DFT results

| formula | space group | case | theory | result |
|---|---|---|---|---|
| RhGa4Al | I4/mcm | Si substituting for Al, 1 in 4 | DFT (r2SCAN) | substitution energy E$_{sub}$ 0.5 eV |
| (100) SnCdK$_2$S$_4$ surface | I-4 | 10.9 Å thick film | DFT (r2SCAN) | ionization potential 6.0 eV |
| (010) AlAu$_4$ surface | Cmmm | 4.9 Å thick film | DFT (r2SCAN) | work function Φ 4.7 eV |
| AuRbF$_6$ | R-3 | neutral native fluorine interstitial (F$_\text{i}$), relative to the pure elements, supercell of 24 atoms | hybrid DFT (HSE06) | formation enthalpy 1.0 eV |
| (11-20) BiCuBa surface | P-6m2 | 11.6 Å thick film | r2SCAN+SOC | CBM depth below vacuum 3.1 eV |
| (001) MgCa$_4$ surface | P-42$_1$c | 11.5 Å thick film | hybrid DFT (HSE06) | calculated E$_g$ 0.0 eV |
| Al$_3$Ga$_5$N$_5$P$_3$ | P3m1 | germanium substitutional on gallium (Ge$_\text{Ga}$) (site 4 of 5), 1 of 15 replaced | DFT (LDA) | DOS near E$_F$ (about ±0.4 eV) 0.111 states/eV per atom |
| Pd$_9$Ti$_2$Y | P4/mmm | copper substitutional on palladium (Cu$_\text{Pd}$) (site 4 of 4), 1 of 18 replaced | r2SCAN+rVV10 | DOS near E$_F$ (about ±0.4 eV) 0.255 states/eV per atom |